Computed values

formula  symmetry  system  method  remark  ΔEf [eV/atom]
Sn2S3Te  Pmc21  -  HSE06+D3(BJ)  doubtful: it includes the strain energy of another functional's geometry  -0.44
Y2Cu4Al3Ga  Amm2, orthorhombic  -  r²SCAN  -  -0.43
ZnHg2Te3  Cmc21  -  GGA-PBEsol  -  -0.22
Fe2Rh6B  Fm-3m, cubic  -  HSE  doubtful: it includes the strain energy of another functional's geometry  -0.37
Zr2CrN3  Immm, orthorhombic  -  PET-OMat-S (machine-learned potential)  -  -1.29
SnPtO4  I41md, tetragonal  -  HSE  -  -1.08
Ta3W2Mo  Cmmm, orthorhombic  -  r²SCAN  -  -0.13
LaYCu2O4  P-3m1, trigonal  -  GGA-PBEsol  -  -2.33
Cu2TeCl6  R-3, rhombohedral  atomically thin sheet, 1-layer slab  rev-vdW-DF2  -  -0.59
VCr4Al  P4/mmm, tetragonal  -  GGA-PBEsol  -  -0.05
TiVO3  P21/m, monoclinic  -  r²SCAN  -  -2.78
W4Te7S  Pm, monoclinic  -  r²SCAN+rVV10  doubtful: it includes the strain energy of another functional's geometry  -0.16
Ba2Cu2O3  C2/m, monoclinic  -  GGA-PBEsol  -  -1.70
Mg6Pd2AlGa  Pmm2, orthorhombic  -  rev-vdW-DF2  doubtful: it includes the strain energy of another functional's geometry  -0.32
Mg2MnCoNi4N2  I4/mmm, tetragonal  -  GGA-PBEsol  not the ground state  -0.26
Lu4Te2SeS  P2/m, monoclinic  -  r²SCAN  -  -1.62
Ba2Ge2As3P  C2  -  PBEsol+D3(BJ)  -  -0.64
Sc6BiO12  R-3, rhombohedral  -  r²SCAN  -  -3.16
Ba2CaS3  Immm  -  HSE  -  -2.24
Zn2In4Se5S3  Pm, monoclinic  -  MACE-MPA-0+D3(BJ) (machine-learned potential)  -  -0.57
HfZrW2Ag2  Imma, orthorhombic  -  r²SCAN  -  -0.01
Lu3NiGa2InGe2  Amm2, orthorhombic  -  PET-OMat-S (machine-learned potential)  -  -0.55
Y3CuZnAg  I4/mmm, tetragonal  -  r²SCAN  -  -0.32
Ge8Sn4SeSTe10  Cm  -  r²SCAN  -  -0.12